First-principles data

With r2SCAN+rVV10, we obtain for the band of the torsion of OH bonded to Si (mixed with the bend of OH bonded to Hf; the lower in wavenumber of 2 such; one mode per cell) at the reacting site after the step Hf-O-H* + GaMe3 → Hf-O-GaMe2* + CH4 (earlier: HfCl4 binds at O-H and loses Cl as HCl, then H2O replaces the grafted group's Cl with OH, releasing HCl (three times)) on hydroxylated (101) face of α-cristobalite SiO2 with 4.9 OH nm⁻² present as single silanols (1.6 nm² surface cell) (remark: not checked against measurements; the product may have lower forms) an absolute IR intensity A per cell (E-field perpendicular to the surface) of 20 km/mol.
With PBEsol, we obtain for the band of the antisymmetric Mo-F stretch of F bonded to Mo (mixed with the torsion of NH2 bonded to Si; one mode per cell) at the reacting site after the step N-MoF5* + NH3 → N-MoF4(NH2)* + HF (earlier: MoF6 binds at N-H and loses F as HF; one surface proton had also moved) on β-Si3N4(0001) with 6.0 NH2/nm² and 6.0 NH/nm² (1.5 nm² surface cell) (remark: not checked against measurements; the product may have lower forms; less sure, as it couples to atoms that were held; rough, from few k-points) an infrared band strength per cell, summed over the two in-plane axes of 400 km/mol.
Calculations on the band of the rock of PH2 bonded to Ge (one mode per cell) at the reacting site after the step PH3(g) → PH2* + H* (at the two atoms of one dimer (bare Ge and bare Ge)) on clean Ge(001)-2×1 (2.6 nm² cell) with r2SCAN+rVV10 (remark: not checked against measurements; the product may have lower forms) yield an absolute IR intensity A per cell (E-field perpendicular to the surface) of 1.4 km/mol.
Calculations on the band of the wag of CH2 bonded to C and three Ru (2 modes per cell) at the reacting site after the step ZnEt* → Zn* + Et* (earlier: ZnEt2 dissociates at its bond to Et) on bare (0001)-oriented Ru (1.0 nm² surface cell) with rev-vdW-DF2 (remark: not checked against measurements; the product may have lower forms) yield an absolute IR intensity A per cell (E-field perpendicular to the surface) of 0.9 km/mol.